Calculations on orthorhombic Ag2 O3 Si1 [P2₁2₁2₁] with r2SCAN yield a lattice thermal conductivity along the a axis at 300 K from the Boltzmann transport equation with r2SCAN of 1.98 W m⁻¹ K⁻¹, a lattice thermal conductivity along the b axis at 300 K (BTE, r2SCAN) of 1.07 W m⁻¹ K⁻¹, a κph ∥ c (300 K, BTE, r2SCAN) of 1.39 W m⁻¹ K⁻¹, a phonon MFP at 50% of cumulative κL at 300 K from the Boltzmann transport equation with r2SCAN of 6.5 nm, a direction-averaged phonon thermal conductivity of the isotopically pure crystal at 300 K from the Boltzmann transport equation with r2SCAN of 1.49 W m⁻¹ K⁻¹ and a four-phonon (4ph) share of scattering among the phonons responsible for heat transport at 300 K from the Peierls–Boltzmann equation in r2SCAN of 13.1 %. With r2SCAN, we obtain for δ1-MoN a net spin moment of 0.00 μB per atom. With r2SCAN, we obtain for orthorhombic Ag2 Ge1 Se1 Te2 [Cmc2₁] a mean atomic volume of 29.4 A^3/atom. With r2SCAN, we obtain for MnPt7 [P4/mmm] a mean atomic volume of 15.1 A^3/atom. With AMSET without the carriers' screening of phonons (r2SCAN's bands fitted to HSE06's, with spin-orbit coupling), we obtain for tetragonal Ga4 Sb2 Si1 Te1 [I4̄2m] a hole mobility at 600 K (AMSET) of 196 cm2/V·s, a maximum p-type power factor at 600 K from AMSET of 36.1 μW/(cm K²), a thermoelectric power from AMSET for 10¹⁹ holes/cm³ at 600 K of 317 μV/K, a maximum p-type thermoelectric figure of merit at 600 K (assumed κL) of 1.06, an AMSET hole mobility along the second-best axis at 600 K of 201 cm2/V·s and a polar optical phonon scattering rate of holes in the pure crystal at 600 K of 21.3 per ps. With PBEsol, we obtain for the (110) face of tetragonal Dy₅AuTl₄ intermetallic [P4/mmm] a surface energy γ of 0.96 J/m^2. With r2SCAN, we obtain for rhombohedral Nb₇Rh intermetallic [R3̄m] a formation energy from the elements of -0.16 eV/atom. Calculations on monoclinic Ca2 Fe1 O6 Sb1 [P2₁/m] with r2SCAN yield a phonon MFP at 50% of cumulative κL at 300 K from the Boltzmann transport equation with r2SCAN of 25.5 nm and a four-phonon (4ph) share of scattering among the phonons responsible for heat transport at 300 K from the Peierls–Boltzmann equation in r2SCAN of 8.2 %. With Boltzmann equation in r2SCAN+rVV10, we obtain for Ge2Te3 [C2/m] (temperature: 300, grain: 20) a BTE-calculated mean phonon thermal conductivity κph at 300 K using the r²SCAN functional of 0.56 W m⁻¹ K⁻¹, a κ_lat along the lowest-conductivity axis (T = 300 K, BTE, r²SCAN) of 0.33 W m⁻¹ K⁻¹, a lattice thermal conductivity anisotropy ratio κ_max/κ_min at 300 K (BTE, r2SCAN) of 2.07, an average phonon linewidth-to-frequency ratio at 300 K from the Boltzmann transport equation with r2SCAN of 2.95 %, a relative coherence contribution to the lattice thermal conductivity at 300 K (BTE, r2SCAN) of 13.14 % and a direction-averaged lattice thermal conductivity κL for 20 nm grains at 300 K from dispersion-corrected r2SCAN of 0.411 W m⁻¹ K⁻¹. With r2SCAN+rVV10, we obtain for Co4Ni3 [P63/m] a middle principal plasma frequency normalised by the highest of 0.99, a flat-surface solar absorptance of 29 %, a localised surface plasmon Q factor (−ε1/ε2) for 800 nm light of 0.25, a reflectance R at λ = 800 nm of 67 % and a difference in reflectivity between polarization directions at a wavelength of 800 nm of 6 points. Calculations on monoclinic Li2 S3 Si1 [Cc] with HSE06 yield a calculated min. direct gap of 4.27 eV. With TASK, we obtain for α-Na₂PtO₃ [C2/c] a TASK-calculated energy separation between the lowest direct gap and the fundamental gap of 0.11 eV. With AMSET without the carriers' screening of phonons (r2SCAN's bands fitted to HSE06's, with spin-orbit coupling), we obtain for monoclinic ordered MgSn₀.₅Ge₀.₅N₂ [Pc] (temperature: 300, bands: hse06, carriers: electrons, doping: 19) a Seebeck coefficient calculated with AMSET at 300 K and an electron concentration of 10¹⁹ cm⁻³ of -109 μV/K, an AMSET power factor at 300 K and optimal electron doping of 4.2 μW/(cm K²), an AMSET-calculated best-axis power factor (PF) at 300 K, maximized over electron concentration of 4.2 μW/(cm K²), a ratio of the maximum n-type power factor along the best axis to the worst-axis power factor at the same carrier concentration (AMSET, 300 K) of 1.0 and a ZT at optimal n-type doping (T = 300 K, assumed κL) of 0.12. Calculations on monoclinic As1 N1 Sr2 Zn1 [P2₁/m] (temperature: 300) with Boltzmann equation in r2SCAN yield a BTE-calculated mean phonon thermal conductivity κph at 300 K using the r²SCAN functional of 3.77 W m⁻¹ K⁻¹, a κ_lat along the lowest-conductivity axis (T = 300 K, BTE, r²SCAN) of 2.57 W m⁻¹ K⁻¹, a lattice thermal conductivity anisotropy ratio κ_max/κ_min at 300 K (BTE, r2SCAN) of 2.03, an average phonon linewidth-to-frequency ratio at 300 K from the Boltzmann transport equation with r2SCAN of 1.58 % and a relative coherence contribution to the lattice thermal conductivity at 300 K (BTE, r2SCAN) of 3.08 %. With TASK, we obtain for rhombohedral Al1 Cu1 O4 Si1 [R3c] a calculated energy band gap of 2.76 eV. With r2SCAN, we obtain for tetragonal ordered CdSn₀.₅Ge₀.₅As₂ [I4̄] a net spin moment of 0.00 μB per atom. Calculations on Ag2BeGeS4 [I-4] with r2SCAN+rVV10 yield a calculated energy band gap of 1.97 eV. Calculations on the (411) face of tetragonal Cu₈In intermetallic [I4/mmm] with r2SCAN yield a surface energy γ of 1.41 J/m^2. With r2SCAN, we obtain for orthorhombic ordered Sr₀.₅Ca₀.₅F₂ [Cmc2₁] a high-frequency dielectric constant of 2.14. Calculations on Y3HfN4 [Cmmm] with r2SCAN yield a formation energy from the elements of -1.97 eV/atom. With Boltzmann equation in r2SCAN, with Mg's mass set to 65.4, we obtain for tetragonal Al2 Ge1 Mg1 N4 [I4̄2m] (temperature: 300, mass of: Mg, mass: 65.4) a coherence fraction κC/(κP + κC) at 300 K from r2SCAN BTE calculations with one element's mass modified of 0.00 %, a four-phonon contribution to the total scattering rate of heat-carrying phonons at 300 K with one element's mass modified (BTE, r2SCAN) of 2.0 %, a Λ50 at 300 K (phonon BTE, r2SCAN, mass of one element changed) of 268.4 nm, a lattice thermal conductivity along the a axis at 300 K from the Boltzmann transport equation in r2SCAN with the atomic mass of one element changed of 85.52 W m⁻¹ K⁻¹, a r2SCAN lattice thermal conductivity κ_lat in the b direction at 300 K from the Boltzmann transport equation with one element's mass altered of 85.52 W m⁻¹ K⁻¹ and a phonon thermal conductivity in the c direction at 300 K from the BTE with r2SCAN force constants and one element assigned a different mass of 74.07 W m⁻¹ K⁻¹. With Meep, on r2SCAN with the gap of HSE06, we obtain for monoclinic bismuth manganese scandium oxide Bi₄Mn₃ScO₁₂ [C2] a wire grid polarizer contrast ratio at 248 nm of 7.8 dB and an optical transmission through the wire-grid polarizer (WGP) at 248 nm of 75 %. With Boltzmann equation in r2SCAN, with Ga's mass set to 27, we obtain for monoclinic Cu1 Ga1 S1 Te1 [Cc] (temperature: 300, mass of: Ga, mass: 27.0) a coherence fraction κC/(κP + κC) at 300 K from r2SCAN BTE calculations with one element's mass modified of 1.15 %, a four-phonon contribution to the total scattering rate of heat-carrying phonons at 300 K with one element's mass modified (BTE, r2SCAN) of 9.6 %, a Λ50 at 300 K (phonon BTE, r2SCAN, mass of one element changed) of 150.2 nm, a lattice thermal conductivity along the a axis at 300 K from the Boltzmann transport equation in r2SCAN with the atomic mass of one element changed of 7.11 W m⁻¹ K⁻¹, a r2SCAN lattice thermal conductivity κ_lat in the b direction at 300 K from the Boltzmann transport equation with one element's mass altered of 5.96 W m⁻¹ K⁻¹ and a phonon thermal conductivity in the c direction at 300 K from the BTE with r2SCAN force constants and one element assigned a different mass of 7.61 W m⁻¹ K⁻¹. Calculations on monoclinic calcium bismuth oxide CaBi₄O₉ [P2/c] with r2SCAN yield an ε_elec from r2SCAN of 5.87. Calculations on the orthorhombic sodium tin telluride NaSn₄Te₅(011) surface [Immm] with r2SCAN+rVV10 yield a vacuum work function of 4.00 eV. Calculations on orthorhombic ordered InSe₀.₂₅S₀.₇₅ [Pmn2₁] with r2SCAN+rVV10 with the gap of HSE06, with independent particles yield a largest principal refractive index in the long-wavelength limit of 2.67 and a single-oscillator energy E0 of 4.4 eV. Calculations on CaY2Te4 [Pnma] with r2SCAN yield a net spin moment of 0.00 μB per atom. Calculations on CuPt-ordered GaAlAs2 [R3m] (temperature: 300) with Boltzmann equation in PET-MAD, on a structure that the potential relaxed and DFT didn't yield a fractional contribution of the wave-like channel to κph at T = 300 K from the BTE using a machine-learning potential (MLP) of 0.19 %, a τ_4ph⁻¹/τ_tot⁻¹ for heat-carrying phonons at T = 300 K (machine-learned potential, Boltzmann equation) of 11.5 %, a phonon mean free path at which the normalized cumulative κL reaches 0.5 (BTE with an MLFF, T = 300 K) of 188.4 nm, a κ_lat (a axis, 300 K, MLIP-BTE) of 42.25 W m⁻¹ K⁻¹, a lattice thermal conductivity along the b axis at 300 K from the Boltzmann transport equation with a machine-learning potential of 42.25 W m⁻¹ K⁻¹ and a c-axis lattice thermal conductivity at 300 K from the Boltzmann transport equation with a machine-learned potential of 35.17 W m⁻¹ K⁻¹. Experiment gives Al0.5Ga0.5As (alloy, F-43m) a thermal conductivity of 11 W/(m K) (alloy). Calculations on wolframite InTaO₄ with AMSET without the carriers' screening of phonons (r2SCAN's bands fitted to HSE06's, with spin-orbit coupling) yield a hole mobility at 600 K (AMSET) of 1 cm2/V·s, a maximum p-type power factor at 600 K from AMSET of 4.5 μW/(cm K²), a thermoelectric power from AMSET for 10¹⁹ holes/cm³ at 600 K of 594 μV/K, a maximum p-type thermoelectric figure of merit at 600 K (assumed κL) of 0.25, an AMSET hole mobility along the second-best axis at 600 K of 1 cm2/V·s and a polar optical phonon scattering rate of holes in the pure crystal at 600 K of 455.5 per ps. With PBE0, we obtain for tetragonal yttrium silver fluoride YAgF₄ [P4/mmm] a high-frequency dielectric constant of 2.42, a minimum optical phonon frequency at q = 0 of 76 cm-1 and a highest zone-centre vibrational frequency including the LO shift of 441 cm-1. With strained cells' stresses (r2SCAN+rVV10), we obtain for rhombohedral magnesium indium selenide Mg₃In₂Se₆ [R3̄m] (temperature: 600, bands: hse06, carriers: electrons, doping: 19) a longitudinal modulus M passed to AMSET of 66 GPa. With r2SCAN, we obtain for Sc9Ga3O2 [P-3m1] a shear modulus of elasticity of 59 GPa and a Young's modulus E of 146 GPa.